DFT results

| compound | symmetry | system | functional | remark | relative volume variation [%] |
|---|---|---|---|---|---|
| tetragonal TiMoRu$_3$Co$_3$ | P4mm, No. 99 | P = 6 GPa | r²SCAN | - | -2.086 |
| tetragonal Ta$_2$O$_5$ | I4/mmm, No. 139 | P = 2.5 GPa | GGA-PBEsol | - | -1.624 |
| CoPSe3 | R-3 | at 8 GPa | r²SCAN+rVV10 | - | -13.39 |
| trigonal AgGaOS | P3m1, No. 156 | P = 7.5 GPa | GGA-PBEsol | - | -7.419 |
| tetragonal TaVS$_5$ | I4mm, No. 107 | P = 1.5 GPa | GGA-PBE | - | -2.828 |
| fcc Cu | - | P = 8 GPa | GGA-PBEsol | doubtful | -4.254 |
| tetragonal Ba$_2$TiPbO$_6$ | P4/mmm, No. 123 | P = 15 GPa | GGA-PBE | - | -9.025 |
| rhombohedral Ti$_3$V$_2$N$_5$ | R$\bar{3}$m, No. 166 | P = 20 GPa | r²SCAN | - | -5.580 |
| AlBN2 | P-3m1 | at 6 GPa | PBE+D3(BJ) | - | -13.22 |
| rhombohedral BaZr$_3$O$_6$ | R32, No. 155 | P = 5 GPa | GGA-PBEsol | - | -3.175 |
| tetragonal PtCu | P4/mmm, No. 123 | P = 6 GPa | GGA-PBEsol | - | -2.484 |
| rhombohedral NaLiAs$_2$F$_{12}$ | R$\bar{3}$m, No. 166 | P = 4.5 GPa | GGA-PBE | - | -10.95 |
| tetragonal La$_2$FeTiO$_6$ | P4/mmm, No. 123 | P = 1.5 GPa | GGA-PBE | - | -0.932 |
| trigonal ordered ZnSe$_{0.5}$Te$_{0.5}$ | P3m1, No. 156 | P = 8 GPa | GGA-PBEsol | - | -10.50 |
| PbSi7C8 | P3m1 | at 8 GPa | LDA | - | -3.555 |
| tetragonal La$_3$FeAl$_2$O$_9$ | P4/mmm, No. 123 | P = 8 GPa | GGA-PBEsol | - | -3.557 |